DFT results

* MgCd4S3Te2 (space group I-4m2), (100) surface, 8.6 Å film: TM (remark: doubtful: it includes the strain energy of another functional's geometry) surface formation energy 0.38 J/m²
* Ni2Ir5Fe2, film, in (001) orientation,, ≈11-Å-thick layer with the outermost Fe substituted by Ru, indices in the ordered crystal's lattice basis: PBEsol mean NN distance 2.554 Å, thickness d from the bottommost to the topmost atom 9.234 Å, minimum distance d_min from a substitution site to any atom in the rest of the slab 2.583 Å
* AgBaI3(001) (space group C2/m, monoclinic), 10.2 Å thin film: HSE06 calculated Eg^dir 4.024 eV
* FeYSi (space group P4/nmm, tetragonal), V_Fe^×, 24-atom supercell: r²SCAN density of electronic states g(E) within roughly 0.4 eV on either side of the Fermi level 0.768 states/eV per atom
* Al2Ag3La (space group P6/mmm, hexagonal): HSE06 density of electronic states g(E) within roughly 0.4 eV on either side of the Fermi level 0.461 states/eV per atom
* In5AlAs3Sb3 (space group Amm2), (110) surface, 8.2 Å film: r²SCAN electron work function 4.20 eV
* molybdenum diarsenide (space group C2/m, monoclinic): HISS density of electronic states g(E) within roughly 0.4 eV on either side of the Fermi level 0.179 states/eV per atom
* BiSn3Cu2Au2 (space group P3m1, trigonal): PBEsol frequency of the lowest Γ-point optical mode (negative values denote imaginary frequencies) 43.94 cm^-1
* Mg2CdHgTe4 (space group Amm2), I substituting for Te (next to 1 Cd, 1 Hg and 2 Mg), 1 in 16: r²SCAN+D3(BJ)-ATM substitution energy 0.48 eV
* ZrCuSi2 (space group P4/nmm), (100) surface, 5.5 Å film: r²SCAN (remark: doubtful: it includes the strain energy of another functional's geometry) surface formation energy 2.03 J/m²
* AcBr2I (space group Cmcm, orthorhombic): PBEsol volume per atom 32.9 Å^3/atom
* ZnAl2Te4 (space group I-4), Cd substituting for Zn, 1 in 5: DD-PBE0 calculated width of the largest electronic gap close to EF 2.390 eV, calculated gap between the highest occupied and lowest unoccupied levels 2.390 eV
* ZnRh2Y2(010) (space group C2/c, monoclinic), 8.0 Å thin film: SG4 density of electronic states g(E) within roughly 0.2 eV on either side of the Fermi level 0.595 states/eV per atom
* MoTiB4 (space group P6/mmm, hexagonal), C_B, sublattice concentration 1/16: HSE06 substitution energy 2.35 eV
* 1T-vanadium(IV) selenide, Sc_V, sublattice concentration 1/9: r²SCAN+D3(BJ) density of electronic states g(E) within roughly 0.4 eV on either side of the Fermi level 0.486 states/eV per atom, degree of spin polarisation around EF 67.11 %, net magnetic moment of the simulation cell (spin only) 8.196 Bohr magnetons, largest local magnetic moment (spin contribution) 1.364 Bohr magnetons
* TiSi3C4 (space group Amm2, orthorhombic), V_Si^× (site 1 of 2), 64-atom supercell: HSE06 (remark: doubtful) calculated width of the largest electronic gap close to EF 0.791 eV